{"compound": "(0001) surface of β-Si₃N₄ covered by 6.0 NH₂ and 6.0 NH per nm²", "system": "reaction N-H* + SiMe3(NHSiMe3) → N-SiMe3* + SiMe3(NH2) (first ligand exchange), 1.50 nm² cell", "method": "ωB97M-V//r²SCAN+rVV10 with a CCSD(T) cluster correction", "remark": "r2SCAN+rVV10 missed its lab check on barriers", "activation barrier from the adsorbed state [eV]": 2.19, "TS energy vs. separated reactants [eV]": 1.50, "reverse barrier from the adsorbed products [eV]": 2.23, "overall activation energy, largest rise from any state to a later one, with desorption included [eV]": 2.19}
{"compound": "H-covered 4H-SiC(0001̄)", "system": "reaction NH3(g) + H* → NH2* + H2(g) (exchange with a surface group; the two bonds swap partners) at a surface C atom, 0.98 nm² cell", "method": "HSE06-D3(BJ)//r²SCAN+rVV10", "remark": "not checked against measurements", "activation barrier from the adsorbed state [eV]": 4.74, "TS energy vs. separated reactants [eV]": 4.59, "reverse barrier from the adsorbed products [eV]": 3.38, "overall activation energy, largest rise from any state to a later one, with desorption included [eV]": 4.74}
{"compound": "a-SiO₂ slab with 4.1 surface OH per nm²", "system": "reaction C4H11O2Si* + H* → C4H10 + H2O2Si* at a full inhibitor layer of butyltrihydroxysilane (bound by Si(nBu)(OH)3 + H* → SiC4H11O2* + H2O; 2.8 per nm²), 1.45 nm² cell", "method": "optB88-vdW//r²SCAN+rVV10", "remark": "r2SCAN+rVV10 missed its lab check on layers' densities and losses; a higher saddle may lie on the way; one patch of a glass that a learned potential made; the slab has a lower form", "energy barrier to reaction [eV]": 2.67}
{"compound": "(110) face of silicon in which every outermost atom carries one hydrogen atom", "system": "reaction Si2H6 → SiH2(SiH3)* + H* (opening one of the surface's Si-Si bonds), 1.25 nm² cell", "method": "HSE06-D3(BJ)//r²SCAN+rVV10", "remark": "r2SCAN+rVV10 missed its lab check on barriers", "Ea from the adsorbed state [eV]": 2.50, "apparent activation energy relative to the separated reactants [eV]": 2.16}
{"compound": "Cu (111), bare", "system": "reaction MoOF4 → MoOF3* + F*, 0.88 nm² cell", "method": "optB88-vdW//r²SCAN+rVV10", "remark": "r2SCAN+rVV10 missed its lab check on barriers; the saddle may be that of another motion", "Ea from the adsorbed state [eV]": 0.79, "apparent activation energy relative to the separated reactants [eV]": 0.05}
{"compound": "Si(001) 2×1 surface with the first layer replaced by Ge, without co-adsorbates", "system": "reaction SiHCl* → Si* + HCl(g) (elimination from an adsorbed fragment; the group's Cl leaves with one of its own H atoms) bridging the two atoms of one dimer (Ge and Ge), 2.36 nm² cell", "method": "rev-vdW-DF2//r²SCAN+rVV10", "remark": "not checked against measurements", "ΔE‡ [eV]": 2.05, "reverse activation energy from an intermediate [eV]": 0.60, "overall activation energy, largest rise from any state to a later one, with desorption included [eV]": 2.05}
{"compound": "clean silicon (001) 2×1 surface under an equibiaxial in-plane strain of −1.5%", "system": "reaction Te (adatom) + Si (top layer) → Te (top layer) + Si (adatom) (an adatom's exchange into the top layer), 2.29 nm² cell", "method": "RPBE//r²SCAN+rVV10", "remark": "not checked against measurements", "ΔE‡ [eV]": 1.73, "backward reaction barrier [eV]": 0.99}
{"compound": "amorphous Al2O3 with 7.2 OH per nm²", "system": "reaction SiHCl3 → SiHCl2* + Cl*, 1.11 nm² cell", "method": "r²SCAN+rVV10", "remark": "this method missed its lab check on barriers; includes a surface proton's move; one patch of a glass that a learned potential made; other bonds change too; the slab has a lower form", "Ea from the adsorbed state [eV]": 0.19}